Computed values

When monoclinic Sr2CaWO6 is calculated with HSE, the magnetization M is 0.0 μB/atom.

We ran r²SCAN on LiScS2 in Cm and found that its mean atomic volume is 18 Å³/atom.

We ran r²SCAN on Li3BiF6 in Cc and found that its computed E_gap is 5.9 eV.

When Na2Bi2Al3F17 in P-1 (nonmagnetic calculation) is calculated with r²SCAN+rVV10, the modulus of rigidity is 39.9 GPa and the modulus of elasticity is 97.2 GPa.